compound  symmetry  system  functional  remark  result
(110) Pd3Ti5 surface  P4/mmm, #123  6.1 Å thick film  PBEsol  -  average DOS within approximately ±0.2 eV of the Fermi level 1.432 states/eV per atom
GaCa2Si  Amm2, #38  -  WC  -  average DOS within approximately ±0.2 eV of the Fermi level 0.338 states/eV per atom; avg. Fermi velocity vF 4.140 10⁵ m/s
(10-10) Al2Zr6P surface  P-62m, #189  6.5 Å thick film  MS-B86bl  -  average DOS within approximately ±0.2 eV of the Fermi level 1.373 states/eV per atom
(001) Cr2V3 surface  I4/mmm, #139  7.3 Å thick film  r2SCAN  -  average DOS within approximately ±0.2 eV of the Fermi level 1.042 states/eV per atom
RhWV2  P4/mmm, #123  -  rVV10  -  average DOS within approximately ±0.2 eV of the Fermi level 1.096 states/eV per atom
In2Se  P-3m1  (10-10) surface, 10.5 Å film  LDA  -  average DOS within approximately ±0.2 eV of the Fermi level 0.202 states/eV per atom
(110) Cu5ZrSc4 surface  P4/mmm, #123  9.0 Å thick film  r2SCAN  -  average DOS within approximately ±0.2 eV of the Fermi level 0.966 states/eV per atom
(110) IrYGe surface  Pnma, #62  5.4 Å thick film  optB88-vdW  -  average DOS within approximately ±0.2 eV of the Fermi level 0.541 states/eV per atom
Ag5Al3  -  (100) film, about 9 Å thick ({103} on the underlying tetragonal axes), with Au for the outermost Ag  rMS-RPBEl  -  average DOS within approximately ±0.2 eV of the Fermi level 0.323 states/eV per atom
BiPd2Ca2  -  (100)-oriented film, about 8 Å thick, orientation given in the ordered crystal's axes, with strontium in place of the outermost calcium  HSE06  doubtful  average DOS within approximately ±0.2 eV of the Fermi level 0.264 states/eV per atom
Co2ZnSn4  R-3m  (10-11) surface, 7.2 Å film  r2SCAN  -  average DOS within approximately ±0.2 eV of the Fermi level 0.670 states/eV per atom
Mg3Tb  Fm-3m  (110) surface, 5.1 Å film  PBEsol  doubtful  average DOS within approximately ±0.2 eV of the Fermi level 2.624 states/eV per atom
InAgPdRh  F-43m, #216  -  r2SCAN  -  average DOS within approximately ±0.2 eV of the Fermi level 0.202 states/eV per atom; avg. Fermi velocity vF 8.897 10⁵ m/s
Zn6Ir2Mg  -  (11-20)-oriented film, ~7 Å slab cut parallel to the {10-10} planes of the hexagonal parent structure  HISS+SOC  doubtful  average DOS within approximately ±0.2 eV of the Fermi level 0.276 states/eV per atom
(100) GaIrSc surface  Pnma, #62  9.5 Å thick film  r2SCAN  -  average DOS within approximately ±0.2 eV of the Fermi level 0.608 states/eV per atom
(100) AlGaHf surface  P4/nmm, #129  9.6 Å thick film  HSE06  -  average DOS within approximately ±0.2 eV of the Fermi level 0.453 states/eV per atom
(110) InCu8 surface  I4/mmm, #139  11.0 Å thick film  r2SCAN  -  average DOS within approximately ±0.2 eV of the Fermi level 0.313 states/eV per atom
(110) NiMoTi4 surface  P4/mmm, #123  8.7 Å thick film  r2SCAN  -  average DOS within approximately ±0.2 eV of the Fermi level 1.258 states/eV per atom
(0001) Al4Co3 surface  R-3m, #166  19.2 Å thick film  HSE06  -  average DOS within approximately ±0.2 eV of the Fermi level 0.508 states/eV per atom
(100) Ag2CaGeSi surface  I4mm, #107  6.4 Å thick film  HSE06  -  average DOS within approximately ±0.2 eV of the Fermi level 0.260 states/eV per atom
(100) PtRuTa2 surface  I4/mmm, #139  4.0 Å thick film  HSE06  -  average DOS within approximately ±0.2 eV of the Fermi level 0.782 states/eV per atom
HfPt3Pd4  Immm  (010) surface, 4.0 Å film  r2SCAN  doubtful  average DOS within approximately ±0.2 eV of the Fermi level 0.794 states/eV per atom
MgIn6Sn2  P-3m1  (0001) surface, 9.9 Å film  mTASK  doubtful  average DOS within approximately ±0.2 eV of the Fermi level 0.486 states/eV per atom
ZnSr  -  (001)-oriented film, ca. 12 Å thick, outermost zinc exchanged for cadmium  HSE06  -  average DOS within approximately ±0.2 eV of the Fermi level 0.695 states/eV per atom
AuNiBaP  P4/nmm, #129  -  MVS  -  average DOS within approximately ±0.2 eV of the Fermi level 0.683 states/eV per atom
(100) V2HfP surface  Cmcm, #63  8.3 Å thick film  r2SCAN  -  average DOS within approximately ±0.2 eV of the Fermi level 0.736 states/eV per atom
ZrMnGe2  P4/nmm  (100) surface, 11.2 Å film  HSE06  -  average DOS within approximately ±0.2 eV of the Fermi level 0.339 states/eV per atom; largest atomic spin magnetic moment 4.145 μ_B
Ni3IrSe8  P-3m1, #164  freestanding sheet, number of layers: 3  rVV10  -  average DOS within approximately ±0.2 eV of the Fermi level 0.430 states/eV per atom
(11-20) ZnPtSrBa surface  R3m, #160  4.4 Å thick film  r2SCAN  -  average DOS within approximately ±0.2 eV of the Fermi level 0.350 states/eV per atom
(110) Hf2CN surface  P4/nmm, #129  6.8 Å thick film  PBEsol  -  average DOS within approximately ±0.2 eV of the Fermi level 0.218 states/eV per atom
(110) NiIrScMg surface  F-43m, #216  4.4 Å thick film  r2SCAN+rVV10  -  average DOS within approximately ±0.2 eV of the Fermi level 0.420 states/eV per atom
Sn2AgPd  -  (11-20)-oriented film, ca. 10 Å thick, outermost tin exchanged for gallium  PBEsol  -  average DOS within approximately ±0.2 eV of the Fermi level 0.469 states/eV per atom